First-principles data

Formula & Symmetry & Case & Theory & Result & measured \\
\hline
monoclinic Sr2P2S6 & P21/c & - & r2SCAN+rVV10 & atomic volume 24 Å³/atom & - \\
orthorhombic Ti3B4 & Immm & - & isotropic Eliashberg theory in r2SCAN & isotropic Eliashberg Tc (r2SCAN) 0.0 K & - \\
UHfC2 & I41/amd & - & r2SCAN meta-GGA & mass density 13.03 g/cm^3; cohesive energy of the solid 7.39 eV/atom; electronic DOS g(EF) 0.539 per eV per atom & - \\
rhombohedral AgBiS2 (silver bismuth sulfide) & R-3m & - & HSE06 hybrid DFT & calculated minimum direct energy gap 1.86 eV & - \\
tetragonal HgPdCl6 & P42/m & NSP calculation & r2SCAN+rVV10 & heat of formation -0.7 eV/atom & - \\
monoclinic CaLu2Te2Br4 & C2/m & - & HSE06 hybrid DFT & calculated energy band gap 2.6 eV & - \\
orthorhombic TeO2 (tellurium dioxide) & P212121 & - & DD-r2SCANH with spin-orbit coupling & difference between the lowest direct and fundamental band gaps (E_dir − Eg) in DD-r2SCANH 0.07 eV & - \\
rhombohedral CsLiPb2Te3 & R3m & - & r2SCAN meta-GGA & optical permittivity ε_opt 9.49 & - \\
trigonal Ba2MnCd3Sb4 & P3m1 & - & r2SCAN+rVV10 & vertical energy spacing from the valence band edge to the next band below 0.09 eV; smallest splitting between the lowest and next conduction bands near the conduction band minimum 0.29 eV; minimum splitting between the top two valence bands near the VBM 0.01 eV; splitting between the spin-up and spin-down conduction band minima 0.00 eV; depth of the highest opposite-spin valence state below the valence band maximum 0.00 eV & - \\
tetragonal LuSeS & P4/nmm & - & vdW-DF3-opt2 & mass density 7.85 g/cm^3; formation energy with respect to competing phases 58 meV atom⁻¹; electronic DOS g(EF) 0.17 per eV per atom & - \\
As2O3 & Cc & - & r2SCAN+rVV10 & mass density 4.14 g/cm^3; formation energy with respect to competing phases 8 meV atom⁻¹; cohesive energy of the solid 4.22 eV/atom & As2O3 (cubic, Fd-3m): density = 3.87 g/cm³; As2O3 (arsenolite, Fd-3m): cohesive energy = 4.1007 eV per atom (0 K) \\
orthorhombic Ba2Bi2Te & Immm & - & r2SCAN+rVV10 & heat of formation -1.1 eV/atom & - \\